With PBEsol on r2SCAN geometries, we obtain for Ag migration by the interstitial mechanism in ZrB2 (P6/mmm) (remark: not checked against measurements) an E_int − E_min, with E_int for the true interstitial and E_min for the lowest-energy form, on a host site of 3.62 eV. Calculations on Cr on Ga's site in zinc-blende GaP (F-43m) (charge -1, 4 unpaired electrons, no free-carrier scattering, 1e20 defects/cm³, 300 K, relaxation-time approximation) with HSE06 (partly with r2SCAN force constants) + T-matrix and Boltzmann transport (remark: the same calculation in r2SCAN missed its lab check on dopants that give free carriers; the defect's scattering is probably a little low; leaves out scattering by the defect's spin or reorientation; rough, as its electronic state depends on the k-points) yield a frequency at which the cumulative κL reaches 50% of its total of 2.4 THz and a phonon MFP Λ at κ_cum/κL = 50% of 100 nm. With r2SCAN molecular dynamics, we obtain for the recoil ejection of H from the surface of Si(110), with one H on each top Si atom, then modified (added HCl: 3.2 per nm²) (kick along the outward normal to the H atom, which has 1 H-Si bond to the surface and lies 0.97 Å below the highest atom, 1.25 nm² cell at 0 K) (remark: this method missed its lab check on differences between elements' cohesive energies; from the kinematics of one elastic head-on hit from behind, so not a sputtering threshold) a He ion energy at which the maximum energy transfer equals the threshold recoil energy of 6.32 eV, a Ne ion energy at which the maximum energy transfer equals the threshold recoil energy of 22.4 eV, an Ar ion energy at which the maximum energy transfer equals the threshold recoil energy of 42.3 eV, a Kr ion energy at which the maximum energy transfer equals the threshold recoil energy of 86.4 eV, a Xe ion energy at which the maximum energy transfer equals the threshold recoil energy of 134 eV and an electron beam energy at the knock-on threshold of 1.86 keV. With HISS, we obtain for interstitial O near the interface of amorphous HfO2 on amorphous InGaZnO4 (3.8 Å into the amorphous HfO2 from interface 1, bonded to 3 Hf at charge +2, bonded to 1 Ga + 2 Hf + 1 In at charge -2) (remark: one site in one model; the defect moves or rebonds away from this site; its depth differs with its charge; the same calculation in HSE06 missed its lab check) an E(0/-2) − EV, with EV of amorphous InGaZnO4 of 2.56 eV. Calculations on a-ZrO2/a-Al2O3 interface with a nearby oxygen vacancy (0.6 Å into the amorphous ZrO2 from interface 1, total charge 0, reaction: the O vacancy + H2 → 2 H on its cations) with HSE06 (remark: one path at one site in one model; the H2 is bound to the site; an end point may not be fully relaxed; the start is hardly a minimum; not checked against measurements) yield an energy change from the isolated neutral site and gaseous H2 to the initial state of 0.56 eV. With RPBE, we obtain for Pt at the fcc Cu Σ5 (210)[001] symmetric tilt GB (one segregated atom for every 0.86 nm² of boundary) (remark: the same calculation in r2SCAN missed its lab check) an impurity segregation energy from substitutional solution in bulk copper, energetically most favourable site (negative if bound) of -0.21 eV. With r2SCAN+rVV10, we obtain for a C atom (bonded to 2 H, C and S) of intact adsorbed EtSH on bare (10-10) face of GaN (surface coverage 1.01 nm⁻²) (remark: at best metastable, as a reacted form is lower) an internuclear distance of the carbon-hydrogen bond of 1.09 Å, a d(C–C) of 1.52 Å, an internuclear distance of the carbon-sulfur bond of 1.84 Å and a height relative to the topmost heavy atom of the surface before adsorption of 3.0 Å. Calculations on Ge-site Au (Au_{Ge}) in quartz-type GeO2 with r2SCAN (remark: this charge state isn't settled) yield a closest gold–oxygen distance, charge state +2 of 1.90 Å, an Au dopant offset from the lattice site at q = +2 of 1.05 Å, a closest gold–oxygen distance, charge state +1 of 1.97 Å and an Au dopant offset from the lattice site at q = +1 of 1.43 Å. With r2SCAN on HSE06 geometries, we obtain for vanadium (V, which isn't a vacancy) on Ti's site in rutile TiO2 (P42/mnm) (charge 0, spin 1/2, about C2v symmetry, nucleus: O with 3 Ti at 1.93 to 2.00 Å, 5.45 Å from the atom with the most spin, mean of 4 alike) (remark: its structure isn't quite that of the measured centre) a Voronoi atomic spin population ρ of 0.000 electrons. Calculations on the reactant complex of the gas-phase ligand exchange Ir(Me-amd)(CO)2 + SiH2Cl2 → IrCl(CO)2 + SiH2ClN(C(CH3)(NCH3))(CH3) (singlet; Me-amd: N,N'-dimethylacetamidinate) with PW6B95-D3(BJ)//ωB97X-D3(BJ) (remark: not checked against measurements) yield a relative enthalpy ΔH at 298 K (isolated reactants taken as zero) of -26.4 kJ mol⁻¹. Calculations on gaseous RuH(C6H6)F with ωB97X-D3(BJ) yield a permanent electric dipole moment (μ) of 5.82 D. With r2SCAN+rVV10 with HSE06 band edges, we obtain for Al-site K (K_{Al}) in ordered Ga0.5Al0.5Sb (P-4m2) (atomically ordered alloy) (remark: a further charge may be stable) a highest stable charge state of 0.00 e and a lowest stable charge state q of -2 e. Calculations on a complex of a substitutional C dopant and a substitutional S dopant (C_{Ge}–S_{Ge}) in diamond-cubic Ge (Fd-3m) (at the measured lattice, charge +1, spin 1/2, about C3v symmetry, nucleus: S with 3 Ge at 2.40 Å, part of the defect, 3.29 Å from the atom with the most spin) with r2SCAN on HSE06 geometries yield a quadrupole coupling constant (QCC) eQV_zz/h for sulfur-33 of 24.1 MHz and a Voronoi atomic spin population ρ of 0.020 electrons. With HSE06 on r2SCAN geometries, we obtain for an O atom (bonded to 1 In and 2 Ga at 1.85 to 2.20 Å) in amorphous phase of In-Ga-Zn-O with 1:2:1 cation stoichiometry (defect-free, melt-quenched sample 6) (remark: such values missed their lab check; a learned potential made the glass) a C_Q(¹⁷O) of 3.11 MHz. With optB88-vdW//rev-vdW-DF2, we obtain for the reaction CHCHCCHCHC* → CHCHCCH* + CHC* on Rh(100) (remark: not checked against measurements) a ΔE of reaction with adsorbates at infinite separation of -0.12 eV. With RPBE on rescaled PBEsol geometries, we obtain for a freestanding 1.52-nm-diameter nanowire oriented along the [2-1-10] direction of Co (P63/mmc) (43 atoms per unit cell) (remark: this method missed its lab check on elements' work functions) a workfunction ϕ of 4.45 eV. Calculations on an excess Ni atom in non-crystalline Y2O3 (charge q = +1, EF − E_VBM = Eg/2, mean of the per-cell minimum-energy sites) with r2SCAN (remark: not checked against measurements; a learned potential made the glass; the glass settled further in some cells) yield a formation energy in the Ni-rich limit (bulk Ni reference) of 0.92 eV and an E_sol vs. isolated Ni atom of -3.67 eV. Calculations on one HF molecule in amorphous SiO_x network with stoichiometry x = 1.5 (represented by Si44O66) (energetically preferred site in one glass model, centered 2.68 Å from the nearest atom of the unperturbed network, closest approach H–O at 1.73 Å) with r2SCAN on r2SCAN+rVV10 geometries (remark: not checked against measurements; the glass is a bond-switching model) yield an E_sol (vs. free gas, < 0 if bound) of -0.43 eV. Calculations on an isolated Sn adatom on Zr(0001) with PBEsol yield a shortest interatomic distance to Zr at the top of the lowest hopping barrier of 2.87 Å, a transition-state height above the clean surface's topmost atom, for the lowest-barrier hop of 2.17 Å and a magnitude of the adatom's Hirshfeld spin moment at the transition state of the lowest-barrier hop of 0.00 μB. With HSE06 on r2SCAN geometries, we obtain for an O atom (bonded to 3 Ga at 1.82 to 1.95 Å) (the lower in coupling of 2 such) in a-Ga2O3 (defect-free, melt-quenched sample 8) (remark: such values missed their lab check; a learned potential made the glass) a C_Q(¹⁷O) of 4.92 MHz. Calculations on a gallium vacancy near the interface of Al2SiO5 with the (0001) surface of GaN (1.5 Å into the GaN from interface 2 (N-face (000-1) GaN against Al2SiO5), site bonded to 4 N) with r2SCAN (remark: one site in one model; the defect moves or rebonds away from this site; the same calculation in HSE06 missed its lab check) yield an effective correlation energy U_eff at charge state +1 of 0.21 eV and an effective correlation energy U_eff at charge state 0 of -0.48 eV. With RPBE on r2SCAN geometries, we obtain for Li-for-Ti substitution in amorphous Ru50Ti50 (mean value over the sites sampled) (remark: not checked against measurements; a learned potential made the glass; only 1 site gave a value) a substitutional formation energy referenced to bulk Li and bulk Ti of 1.28 eV. Calculations on an O atom (bonded to 3 In and 1 Zn at 2.02 to 2.19 Å) in a-In-Zn-O (cation ratio In:Zn = 2:1) (defect-free, melt-quenched sample 6) with HSE06 on r2SCAN geometries (remark: such values missed their lab check; a learned potential made the glass; the sign means little, as η is near 1) yield a C_Q(¹⁷O) of -1.78 MHz. Calculations on a Si atom (in F3Si; bonded to 3 F, and to Ta of the surface) of reacted SiF4 (split into F3Si (on Ta) and F (on Ta)) on bare Ta(110) slab (surface coverage 0.81 nm⁻²) with r2SCAN+rVV10 (remark: other products may be lower) yield a shortest Si–F bond length of 1.58 Å, a d_max(Si–F) of 1.71 Å, an adsorbate–surface Si–Ta bond length of 2.54 Å and a height relative to the topmost heavy atom of the surface before adsorption of 2.2 Å. With HISS, we obtain for interstitial H in amorphous Sn-Zn oxide (Sn:Zn = 1:1) (155-atom sample no. 2, Fermi level at the conduction band minimum, against ½H2) (remark: a learned potential made the glass; the activation energy is too high, to judge by measurements on In-Ga-Zn oxides) a formation plus migration energy for long-range diffusion, from the lowest-energy site, charge state +1 of 0.28 eV. Calculations on Br-adsorbed Ru(10-10) (θ = 13.1 Br/nm², initially adsorbate-free surface) (surface unit cell of 0.92 nm²) with r2SCAN+rVV10 (remark: a rebuilt layer, which a real surface needn't reach; r2SCAN+rVV10's magnetism here may be an artefact) yield a mean net atomic charge (Bader) before modification, surface Ru that gains 1 added Br neighbours of -0.03 e, a q_Ru from Bader analysis, averaged over surface Ru with 1 bonded added Br, after modification of 0.12 e, an avg. Ru-Ru back bond length, surface before modification, intact bonds, surface Ru with 1 added Br of 2.644 Å and an average backbond length to Ru after the modification for surface Ru bound to 1 of the added Br (intact backbonds only) of 2.645 Å. With r2SCAN, we obtain for Cl on C's site next to interstitial C in 4H-SiC (P63mc) (on the hexagonal site of C, net spin 0 μB at charge +1 and 1 μB at charge 0, in a metastable form at charge +1) (remark: it has rearranged away from the named sites; such energies were too low in their lab check) a vertical emission energy for radiative electron capture at charge state +1 of 0.31 eV, a vertical photoionisation energy for electron release from charge state 0 of 1.25 eV, a vertical emission energy for radiative capture of a hole by the defect in charge state 0 of 1.36 eV and an E_abs for hole photoemission to the valence band from q = +1 (vertical) of 2.29 eV. Calculations on IrCp adsorbed on Ir(111) precovered with 3.9 N per nm² (1.03 nm² cell) with r2SCAN+rVV10//rev-vdW-DF2 (remark: the same calculation in rev-vdW-DF2 missed its lab check on clean surfaces) yield a formation energy relative to Ir(s), CH4(g) and H2(g) of 5.53 eV and an adsorption energy difference from the bare surface (positive if weaker) of 0.12 eV. With r2SCAN+rVV10, we obtain for ZrO2 in the polar orthorhombic Pca2_1 phase (polar-phase (101) in-plane lattice, ε∥ = -2%, this phase in its lowest-energy epitaxial orientation) (remark: not checked against measurements) a shortest axis of the pseudocubic unit cell of 4.960 Å, a middle pseudocubic lattice parameter of 5.076 Å and a longest pseudocubic lattice parameter of 5.269 Å. Calculations on the rearranged defect that started as C on the Nb site in AlNb3 (Pm-3n) with PBEsol + defect scattering theory (remark: not checked against measurements; the lattice has imaginary phonons in one or more functionals; may not be converged with the cell's size; a host atom left its site as it relaxed; may depend on the cell's size) yield a dρ_0/dc (c → 0) of 62.8 μΩ cm per at.%. With r2SCAN, we obtain for an In atom (with a share of the trapped electrons; neighbours O at 2.16, 2.19, 2.25 and 2.35 Å; nearest metal Zn at 2.81 Å; 1.76 Å from the defect) at an O vacancy (charge 0; the missing O was bonded to 2 In and 2 Zn; nearest metals Zn at 1.4 Å, In at 1.8 Å, Zn at 1.9 Å, In at 2.5 Å and In at 3.5 Å) in amorphous phase of In-Ga-Zn-O with 2:1:3 cation stoichiometry (remark: such values missed their lab check, which had only other elements; a learned potential made the glass) a quadrupole coupling constant C_Q of ¹¹⁵In of -130 MHz and an EFG asymmetry parameter η of 0.47. Calculations on Cd-site Mo (Mo_{Cd}) in ordered Mg0.75Cd0.25Te (P-43m) (atomically ordered alloy) with HSE06 yield a zero-phonon line energy E_ZPL for capture of an electron by the defect with charge +1 of 1.62 eV, an E_rel (e⁻ capture at q = +1) of 0.35 eV, a ⟨ħω⟩ (e⁻ capture, initial q = +1) of 23 meV, a lower limit of the Huang-Rhys parameter for electron capture at q = +1 of 15.4, a classical NMP barrier (e⁻ capture, initial charge state +1) of 1.13 eV and a PL peak position for radiative electron capture by the +1 charge state of 1.27 eV.